{"formula": "TiSeBr", "sg": "#11", "xc": "r2SCAN+rVV10", "formation energy per atom [eV per atom]": -1.4}
{"formula": "Heusler LaAg2In", "xc": "DFT (PBE)", "formation energy per atom [eV per atom]": -0.4}
{"formula": "Ti2Sn", "sg": "#194", "xc": "DFT (r2SCAN)", "formation energy per atom [eV per atom]": -0.4}
{"formula": "CrNiP", "sg": "#62", "xc": "DFT (r2SCAN)", "formation energy per atom [eV per atom]": -0.6}
{"formula": "SrCdI3", "sg": "R-3", "xc": "HSE06+D3", "formation energy per atom [eV per atom]": -1.2}
{"formula": "CrCl2", "sg": "#12", "xc": "r2SCAN+rVV10", "formation energy per atom [eV per atom]": -1.4, "experimental value": "CrCl2 (orthorhombic, Pnnm): formation enthalpy -94.5 kcal/mol (298 K)"}
{"formula": "RbBa2NbO5", "sg": "#140", "xc": "DFT (r2SCAN)", "formation energy per atom [eV per atom]": -2.8}
{"formula": "In2ZrBr6", "sg": "#128", "xc": "r2SCAN+rVV10", "formation energy per atom [eV per atom]": -1.2}
{"formula": "La2O2Te", "sg": "#164", "xc": "DFT (r2SCAN)", "formation energy per atom [eV per atom]": -3.2}
{"formula": "LaZr2W3Os3", "sg": "#164", "xc": "DFT (r2SCAN)", "formation energy per atom [eV per atom]": -0.1}
{"formula": "NaReN2", "sg": "#187", "xc": "DFT (r2SCAN)", "formation energy per atom [eV per atom]": -0.5}
{"formula": "PbSbO2Cl", "sg": "#107", "xc": "rev-vdW-DF2", "formation energy per atom [eV per atom]": -1.4}
{"formula": "Pd6As2P", "sg": "C2/m", "xc": "DFT (r2SCAN)", "formation energy per atom [eV per atom]": -0.4}
{"formula": "LiTmS2", "sg": "#166", "xc": "DFT (r2SCAN)", "formation energy per atom [eV per atom]": -2.1}
{"formula": "NdAg2Si2", "sg": "I4/mmm", "xc": "DFT (r2SCAN)", "formation energy per atom [eV per atom]": -0.5}
{"formula": "YCuSn", "sg": "#186", "xc": "DFT (r2SCAN)", "formation energy per atom [eV per atom]": -0.7}
{"formula": "Y3PtTeI2", "sg": "R3m", "xc": "optB86b-vdW", "formation energy per atom [eV per atom]": -1.3}
{"formula": "Ca4Bi2Te", "sg": "#9", "xc": "r2SCAN+rVV10", "formation energy per atom [eV per atom]": -1.3}
{"formula": "PbTiO3", "sg": "#99", "xc": "DFT-LDA", "formation energy per atom [eV per atom]": -2.6, "experimental value": "formation enthalpy -1145.2 kJ/mol (tetragonal, 298 K)"}
{"formula": "CsY2Pb2", "sg": "#139", "xc": "DFT (PBE)", "formation energy per atom [eV per atom]": -0.2}
{"formula": "RbLuW2O8", "sg": "#164", "xc": "DFT (r2SCAN)", "formation energy per atom [eV per atom]": -2.7}
{"formula": "LiMgBN2", "sg": "P4/nmm", "xc": "HSE06+D3", "formation energy per atom [eV per atom]": -0.8}
{"formula": "CsLaRh4Ge4", "sg": "#129", "xc": "DFT (r2SCAN)", "formation energy per atom [eV per atom]": -0.7}
{"formula": "ScAlCO", "sg": "#186", "xc": "hybrid DFT (HSE06)", "formation energy per atom [eV per atom]": -1.9}
{"formula": "CaYS2", "sg": "#129", "xc": "DFT (r2SCAN)", "formation energy per atom [eV per atom]": -2.4}
{"formula": "Tb2Ni2Sn", "sg": "#71", "xc": "DFT (r2SCAN)", "formation energy per atom [eV per atom]": -0.6}
{"formula": "Li2PtAl", "sg": "F-43m", "xc": "DFT (r2SCAN)", "formation energy per atom [eV per atom]": -0.7}
{"formula": "LiZnAlF6", "sg": "#149", "xc": "DFT (r2SCAN)", "formation energy per atom [eV per atom]": -3.3}
{"formula": "NiCu2Zn", "sg": "P4/mmm", "xc": "DFT (PBE)", "formation energy per atom [eV per atom]": -0.1}
{"formula": "LaIrSi3", "sg": "#107", "xc": "DFT (PBEsol)", "formation energy per atom [eV per atom]": -0.9}
{"formula": "ferroelastic Pb3(PO4)2", "xc": "vdW-DF3-opt2", "formation energy per atom [eV per atom]": -2.0, "experimental value": "formation enthalpy -620.3 kcal/mol (single crystal, 298 K)"}
{"formula": "SmOsIrP2", "sg": "#129", "xc": "DFT (r2SCAN)", "formation energy per atom [eV per atom]": -1.0}